Formula; Case; Theory; Remark; Result
the gas-phase ligand exchange TaBr5 + AlCl3 → TaBr4Cl + AlBrCl2; -; collision-limit rate theory on ωB97M-V//ωB97X-D3(BJ); "not checked against measurements; no saddle was found, and the real rate may be far lower"; "log10 of an upper limit on the rate constant (cm³ molecule⁻¹ s⁻¹) at 100 °C in the high-pressure limit -9.7; log10 of an upper limit on the rate constant (cm³ molecule⁻¹ s⁻¹) at 200 °C in the high-pressure limit -9.6; log10 of an upper limit on the rate constant (cm³ molecule⁻¹ s⁻¹) at 300 °C in the high-pressure limit -9.6; log10 of an upper limit on the rate constant (cm³ molecule⁻¹ s⁻¹) at 400 °C in the high-pressure limit -9.6"
amorphous SiO2 with a surface concentration of 1.4 free –OH sites/nm²; etch step (*O)3Si(OH) + HCl(g) → (*O)3SiCl + H2O(g) (HCl replacing OH), reaction site: Si, initial bonds to O: 1.62, 1.64, 1.64 and 1.66 Å, bond broken: 1.62 Å, cell area: 1.45 nm²; r²SCAN+rVV10; "one patch of a glass that a learned potential made; one site of one small amorphous model; the surface is metastable, as it has a lower form"; "energy of the highest occupied state of the initial slab, referenced to vacuum -8.00 eV; lowest unoccupied orbital energy of the initial slab on the absolute vacuum scale -2.21 eV"